At the PBE level, the (001) surface of NiFe (space group P2/m) (6.2 Å film) shows a net moment of 1.7 μB/atom. At the LDA level, orthorhombic TaWMo2Se8 (space group No. 25) (remark: doubtful) shows a density of states within about 0.4 eV of the Fermi level of 0.255 states/eV per atom. At the PBE level, GaAlP2 (space group R3m) shows a lattice constant a of 3.893 Å and a lattice constant c of 19.07 Å. At the PBE0 level, monoclinic SrSO3 (strontium sulfite) (space group No. 11) shows a theoretical widest gap near the Fermi level of 6.709 eV and a theoretical gap between filled and empty levels of 6.709 eV.